Computed values

[r2SCAN+rVV10] Pb3O2Br2 in Pnma: number of 6s electrons per lead atom in filled states = 1.8, occupied Pb 6s band center relative to the valence band maximum = -5.87 eV, number of 6p electrons per lead atom in filled states = 1.1, occupied Pb 6p band center relative to the valence band maximum = -2.51 eV, number of 2p electrons per oxygen atom in filled states = 4.9, occupied O 2p band center relative to the valence band maximum = -2.23 eV
[r2SCAN] Ti2Pd8As in Immm: number of 3d electrons per titanium atom in filled states = 2.6, E_F-referenced center of mass of the occupied Ti 3d partial DOS = -2.60 eV, number of 4d electrons per palladium atom in filled states = 9.2, E_F-referenced center of mass of the occupied Pd 4d partial DOS = -3.45 eV, number of 4s electrons per arsenic atom in filled states = 1.5, E_F-referenced center of mass of the occupied As 4s partial DOS = -12.62 eV
[r2SCAN+rVV10] Cl6NaPb2Tl in R3: number of 3p electrons per chlorine atom in filled states = 5.5, occupied Cl 3p band center relative to the valence band maximum = -2.04 eV
[r2SCAN] Ca3GeIn3Pd2 in P-62m: number of 4s electrons per germanium atom in filled states = 1.5, E_F-referenced center of mass of the occupied Ge 4s partial DOS = -8.36 eV, number of 4p electrons per germanium atom in filled states = 3.1, E_F-referenced center of mass of the occupied Ge 4p partial DOS = -3.06 eV
[r2SCAN+rVV10] AgCl6Cs2H in P42/mnm: number of 3p electrons per chlorine atom in filled states = 5.5, occupied Cl 3p band center relative to the valence band maximum = -1.45 eV
[r2SCAN] Co2MoZn2 in Cmmm: number of 4d electrons per molybdenum atom in filled states = 5.4, E_F-referenced center of mass of the occupied Mo 4d partial DOS = -2.89 eV, number of 3d electrons per cobalt atom in filled states = 7.8, E_F-referenced center of mass of the occupied Co 3d partial DOS = -2.32 eV, number of 3d electrons per zinc atom in filled states = 10, E_F-referenced center of mass of the occupied Zn 3d partial DOS = -7.41 eV
[r2SCAN] Sc6RuRh in I4/mmm: number of 3d electrons per scandium atom in filled states = 1.8, E_F-referenced center of mass of the occupied Sc 3d partial DOS = -1.41 eV, number of 4d electrons per ruthenium atom in filled states = 7.6, E_F-referenced center of mass of the occupied Ru 4d partial DOS = -2.23 eV, number of 4d electrons per rhodium atom in filled states = 8.4, E_F-referenced center of mass of the occupied Rh 4d partial DOS = -3.00 eV
[r2SCAN+rVV10] Bi2Na3Se6U in C2/m: number of 4p electrons per selenium atom in filled states = 4.8, occupied Se 4p band center relative to the valence band maximum = -3.45 eV